Computed values

crystal; system; functional; transition-state entropy at 298 K and 1 bar relative to the separated reactants, singlet path [J/(mol K)]; zero-point term in the enthalpy of activation for the singlet pathway, referenced to separated reactants [kJ/mol]
gas-phase reaction MoH2Cp2 + Si(OH)3(Si(OH)3) → MoH(Si(OH)3)Cp2 + SiH(OH)3; "second reactant: a molecular model of an oxygen vacancy, which is an Si-Si bond; surface modeled: silica"; ωB97X-D3(BJ); -209.9; 7.2